| Formula | Space group | System | Functional | Remark | d(Al–N) of the most stretched bond at shear strain γ = 0% [angstrom] | d(Al–N) of the most stretched bond at shear strain γ = 1.4% [angstrom] | d(Al–N) of the most stretched bond at shear strain γ = 3.5% [angstrom] | d(Al–N) of the most stretched bond at shear strain γ = 7% [angstrom] | d(Al–N) of the most stretched bond at shear strain γ = 10.5% [angstrom] | d(Al–N) of the most stretched bond at shear strain γ = 14% [angstrom] |
|---|---|---|---|---|---|---|---|---|---|---|
| AlN (aluminum nitride) | P6₃mc | ordered alloy with Ca on 1 of 8 Al sites, wurtzite structure, neutral Al7CaN8 cell of symmetry Cm, in shear on (10-10) along [-12-10], other stresses relaxed | r2SCAN | the cell distorts with no load, and only one orientation of that was followed | 1.914 | 1.914 | 1.915 | 1.920 | 1.929 | 1.942 |